First-principles data

LuPt2Sb (P63/mmc); PBE; formation enthalpy: -0.9 eV atom⁻¹
cubic perovskite CsHgF3 (Pm-3m, cubic); r2SCAN+rVV10; formation enthalpy: -2.2 eV atom⁻¹
orthorhombic NdNiO3; PBE; formation enthalpy: -2.1 eV atom⁻¹
La2NiCoO6 (R-3); r2SCAN+U; formation enthalpy: -2.5 eV atom⁻¹
TaRe2P2 (Pmm2, orthorhombic); PBE; formation enthalpy: -0.3 eV atom⁻¹
LiB3O5 (P1, triclinic); r²SCAN; formation enthalpy: -2.5 eV atom⁻¹ [measured: Li2B6O10 (Pna21): formation enthalpy = -1113.7 kcal/mol, or -2.683 eV/atom (polycrystal, 298 K, solution calorimetry)]
K2PdF4 (P4/mmm, tetragonal); r2SCAN+rVV10; formation enthalpy: -2.4 eV atom⁻¹
Li2ZnAl2S5 (P21, monoclinic); r2SCANh; formation enthalpy: -1.4 eV atom⁻¹
LiLa2Ni2N3 (Immm); r²SCAN; formation enthalpy: -0.8 eV atom⁻¹
Li2Ag4O3 (C2/m, monoclinic); PBEsol; formation enthalpy: -0.7 eV atom⁻¹
V4HO5 (C2); r2SCAN+U; formation enthalpy: -2.1 eV atom⁻¹
quaternary Heusler TaFeCoAl; r²SCAN; formation enthalpy: -0.4 eV atom⁻¹